{"formula": "Al₄ZnAg₃Ca₂", "sg": "P4̄m2", "xc": "r²SCAN", "4d orbital population per Ag atom (occupied states)": 9.8, "mean energy of the filled silver 4d states measured from the Fermi level [eV]": -5.66, "3d orbital population per Zn atom (occupied states)": 9.9, "mean energy of the filled zinc 3d states measured from the Fermi level [eV]": -7.51, "3p orbital population per Al atom (occupied states)": 2.7, "mean energy of the filled aluminum 3p states measured from the Fermi level [eV]": -2.55}
{"formula": "Co₂Zr₃Si₄", "sg": "C2/m", "xc": "r²SCAN", "remark": "metallic, and in good metals electrons carry most of the heat", "B/G": 1.60, "vl [km s⁻¹]": 7.03, "S-wave velocity VS [km s⁻¹]": 4.10, "average speed of sound [km s⁻¹]": 4.55, "θD [K]": 545, "amorphous limit of the lattice thermal conductivity [W/m-K]": 1.4}